monoclinic ZrO2 (P21/c), C on O's site next to Ti on Zr's site, charge +2, on the O site with 3 Zr at 2.05 to 2.16 Å by DFT (r2SCAN) (remark: such values missed their lab check, which had only other elements) → initial-state chemical shift of the zirconium 3d binding energy for one atom 2.8 Å from the centre of the defect, referenced to the perfect lattice 0.48 eV, initial-state chemical shift of the zirconium 3d binding energy for one atom 2.9 Å from the centre of the defect, referenced to the perfect lattice 0.17 eV, initial-state chemical shift of the zirconium 3d binding energy for one atom 3.3 Å from the centre of the defect, referenced to the perfect lattice 0.61 eV, initial-state chemical shift of the zirconium 3d binding energy for one atom 3.4 Å from the centre of the defect, referenced to the perfect lattice 0.60 eV, initial-state chemical shift of the zirconium 3d binding energy for one atom 4.1 Å from the centre of the defect, referenced to the perfect lattice 0.65 eV
ordered Hf0.5Zr0.5O2 (#7), complex formed by a substitutional Sc impurity at the Hf site and a substitutional C impurity at the O site, polar orthorhombic phase, alternating Hf/Zr (001) layers, charge state -1, O site coordinated by 2 Hf (2.04–2.13 Å) and 1 Zr (2.17 Å) by DFT (r2SCAN) (remark: such values missed their lab check, which had only other elements) → initial-state chemical shift of the zirconium 3d binding energy for one atom 2.6 Å from the centre of the defect, referenced to the perfect lattice -0.71 eV, initial-state chemical shift of the hafnium 4f binding energy for one atom 3.0 Å from the centre of the defect, referenced to the perfect lattice -0.51 eV, initial-state chemical shift of the zirconium 3d binding energy for one atom 3.1 Å from the centre of the defect, referenced to the perfect lattice -0.41 eV, initial-state chemical shift of the hafnium 4f binding energy for one atom 4.8 Å from the centre of the defect, referenced to the perfect lattice -0.29 eV